Calculated properties

Task: estimate the r²SCAN result for an In atom (bonded to 6 O; 3.95 Å from the defect) at an O vacancy holding two H (charge 0; as two H on metals; the missing O was bonded to 4 In; nearest metals In at 2.1 Å, In at 2.2 Å, In at 2.4 Å, In at 2.9 Å and In at 3.9 Å) in In2O3 in the amorphous state (remark: such values missed their lab check, which had only other elements; a learned potential made the glass).
Answer: ¹¹⁵In quadrupolar coupling constant C_Q -153 MHz and EFG asymmetry parameter η 0.75

Task: estimate the HSE result for Sc on Hf's site next to Si on Hf's site in HfO2 [Pca21] (charge 0, spin 1/2, about C1 symmetry, nucleus: Si with 6 O at 1.77 to 1.87 Å, part of the defect, 1.77 Å from the atom with the most spin) (remark: a lower, rearranged state exists; the electron may be partly the host's own; the isotropic part lacks core polarization).
Answer: eigenvalue of A(²⁹Si) closest to zero 31.8 MHz, ²⁹Si hyperfine parameter A2 (principal values ordered by magnitude) 33.3 MHz and ²⁹Si principal hyperfine coupling constant of largest magnitude 34.2 MHz